Calculated properties

formula & space group & theory & result & measured \\
\hline
Lu2Ni2O7 & Fd-3m & r2SCAN+U & crystallographic density D_x 8.45 g cm⁻³; energy above the convex hull of competing phases 33 meV/atom & - \\
Co4Ge3Sb6Se3 & R-3 & DFT (r2SCAN) & crystallographic density D_x 7.09 g cm⁻³; energy above the convex hull of competing phases 41 meV/atom; cohesive energy (E_coh) 3.53 eV per atom & - \\
orthorhombic Sn2InKGe3 & Cmc21, orthorhombic & DFT (r2SCAN) & crystallographic density D_x 5.21 g cm⁻³; cohesive energy (E_coh) 3.20 eV per atom; electronic DOS g(E_F) 0.011 per eV per atom & - \\
Ta2V4O9 & P-3c1 & r2SCAN+U & crystallographic density D_x 7.03 g cm⁻³; energy above the convex hull of competing phases -9 meV/atom & - \\
tetragonal InZn3P3 & P42/nmc, tetragonal & DFT (r2SCAN) & crystallographic density D_x 4.67 g cm⁻³; energy above the convex hull of competing phases 13 meV/atom; cohesive energy (E_coh) 2.72 eV per atom & - \\
spinel Al2MgSe4 & - & r2SCAN+rVV10 & crystallographic density D_x 4.24 g cm⁻³; cohesive energy (E_coh) 3.99 eV per atom & - \\
Sc3Al8Ge & C2/m & DFT (r2SCAN) & crystallographic density D_x 3.44 g cm⁻³; energy above the convex hull of competing phases 30 meV/atom; cohesive energy (E_coh) 4.18 eV per atom; electronic DOS g(E_F) 0.34 per eV per atom & - \\
orthorhombic HgCs2SiTe4 & Fddd, orthorhombic & r2SCAN+rVV10 & crystallographic density D_x 5.18 g cm⁻³; energy above the convex hull of competing phases -2 meV/atom; cohesive energy (E_coh) 2.83 eV per atom & - \\
tetragonal RuCa4Si & P4/nmm, tetragonal & DFT (PBEsol) & crystallographic density D_x 2.63 g cm⁻³; electronic DOS g(E_F) 1.06 per eV per atom & - \\
rhombohedral Al3Mg3B10O & R3m, rhombohedral & DFT (r2SCAN) & crystallographic density D_x 3.07 g cm⁻³; energy above the convex hull of competing phases 31 meV/atom; cohesive energy (E_coh) 5.21 eV per atom; electronic DOS g(E_F) 0.06 per eV per atom & - \\
monoclinic In5S7 & C2/m, monoclinic & DFT (r2SCAN) & crystallographic density D_x 4.83 g cm⁻³; energy above the convex hull of competing phases 84 meV/atom; cohesive energy (E_coh) 3.40 eV per atom; electronic DOS g(E_F) 0.09 per eV per atom & - \\
trigonal Ta3RhAlScO6F12 & P3, trigonal & r2SCAN+rVV10 & crystallographic density D_x 5.62 g cm⁻³; energy above the convex hull of competing phases 78 meV/atom; cohesive energy (E_coh) 6.03 eV per atom & - \\
orthorhombic TiPt2O6 & P21212, orthorhombic & r2SCAN+U & crystallographic density D_x 9.21 g cm⁻³; energy above the convex hull of competing phases 18 meV/atom & - \\
CaMnGe & Pnma & DFT (r2SCAN) & crystallographic density D_x 4.42 g cm⁻³; energy above the convex hull of competing phases 40 meV/atom; cohesive energy (E_coh) 3.64 eV per atom & - \\
CaGd2ThAs4 & I4/mmm & DFT (r2SCAN) & crystallographic density D_x 6.95 g cm⁻³; energy above the convex hull of competing phases 10 meV/atom; cohesive energy (E_coh) 5.11 eV per atom; electronic DOS g(E_F) 0.01 per eV per atom & - \\
monoclinic NbTaO5 & Cc, monoclinic & DFT (r2SCAN) & crystallographic density D_x 6.98 g cm⁻³; energy above the convex hull of competing phases 2 meV/atom; cohesive energy (E_coh) 7.07 eV per atom & - \\
CaC6 & R-3m & DFT (r2SCAN) & crystallographic density D_x 2.57 g cm⁻³; energy above the convex hull of competing phases 37 meV/atom; cohesive energy (E_coh) 6.89 eV per atom; electronic DOS g(E_F) 0.20 per eV per atom & - \\
wurtzite-derived Mg2SbN3 & - & DFT (r2SCAN) & crystallographic density D_x 4.35 g cm⁻³; energy above the convex hull of competing phases -14 meV/atom; cohesive energy (E_coh) 3.92 eV per atom & - \\
cubic Al6Pb4O12Te & I-43m, cubic & DFT (r2SCAN) & crystallographic density D_x 5.22 g cm⁻³; cohesive energy (E_coh) 5.50 eV per atom & - \\
cubic NbRbO3 & Fd-3m, cubic & DFT (r2SCAN) & crystallographic density D_x 4.90 g cm⁻³; cohesive energy (E_coh) 5.83 eV per atom & - \\
trigonal SrBa2C6F5 & P3m1, trigonal & DFT (r2SCAN) & crystallographic density D_x 4.24 g cm⁻³; energy above the convex hull of competing phases 59 meV/atom; cohesive energy (E_coh) 6.23 eV per atom; electronic DOS g(E_F) 0.12 per eV per atom & - \\
CoMn5S4 & Pmm2 & DFT (r2SCAN) & crystallographic density D_x 4.02 g cm⁻³; energy above the convex hull of competing phases 132 meV/atom; cohesive energy (E_coh) 4.07 eV per atom; electronic DOS g(E_F) 0.13 per eV per atom & - \\
tetragonal Rh3Fe3Mn2 & P-4m2, tetragonal & DFT (r2SCAN) & crystallographic density D_x 9.05 g cm⁻³; energy above the convex hull of competing phases 75 meV/atom; cohesive energy (E_coh) 4.82 eV per atom; electronic DOS g(E_F) 0.66 per eV per atom & - \\
orthorhombic CuPtNiFe & Pmmm, orthorhombic & DFT (r2SCAN) & crystallographic density D_x 12.38 g cm⁻³; energy above the convex hull of competing phases 51 meV/atom; cohesive energy (E_coh) 4.89 eV per atom; electronic DOS g(E_F) 0.58 per eV per atom & - \\
trigonal Ga6Pt2Pd & P-3m1, trigonal & DFT (r2SCAN) & crystallographic density D_x 9.72 g cm⁻³; energy above the convex hull of competing phases 8 meV/atom; cohesive energy (E_coh) 4.18 eV per atom; electronic DOS g(E_F) 0.35 per eV per atom & - \\
LuTe3 & Cmcm & DFT (r2SCAN) & crystallographic density D_x 7.72 g cm⁻³; energy above the convex hull of competing phases 60 meV/atom; cohesive energy (E_coh) 3.70 eV per atom; electronic DOS g(E_F) 0.21 per eV per atom & - \\
tetragonal CdAg2SiTe4 & I-4, tetragonal & DFT (r2SCAN) & crystallographic density D_x 5.69 g cm⁻³; energy above the convex hull of competing phases -2 meV/atom; cohesive energy (E_coh) 2.80 eV per atom & - \\
rhombohedral Be3Ti2Si & R-3m, rhombohedral & DFT (r2SCAN) & crystallographic density D_x 3.62 g cm⁻³; energy above the convex hull of competing phases 19 meV/atom; cohesive energy (E_coh) 4.69 eV per atom; electronic DOS g(E_F) 0.34 per eV per atom & - \\
tetragonal La4Se4I & I4/m, tetragonal & r2SCAN+rVV10 & crystallographic density D_x 5.76 g cm⁻³; energy above the convex hull of competing phases 84 meV/atom; cohesive energy (E_coh) 5.37 eV per atom; electronic DOS g(E_F) 0.42 per eV per atom & - \\
tetragonal BiNaSe2 & P41212, tetragonal & r2SCAN+rVV10 & crystallographic density D_x 6.13 g cm⁻³; energy above the convex hull of competing phases 28 meV/atom; cohesive energy (E_coh) 3.10 eV per atom & BiNaSe2 (NaCl type, disordered cations, Fm-3m): density 6.4 g/cm³ (powder, pycnometer) \\
rhombohedral SnP2O6 & R-3, rhombohedral & DFT (r2SCAN) & crystallographic density D_x 3.84 g cm⁻³; energy above the convex hull of competing phases 45 meV/atom; cohesive energy (E_coh) 5.10 eV per atom & SnP2O6 (amorphous): density 3.38 g/cm³ (296 K) \\
monoclinic W3TeSe4S & Cm, monoclinic & r2SCAN+rVV10 & crystallographic density D_x 8.91 g cm⁻³; energy above the convex hull of competing phases 22 meV/atom; cohesive energy (E_coh) 5.18 eV per atom & - \\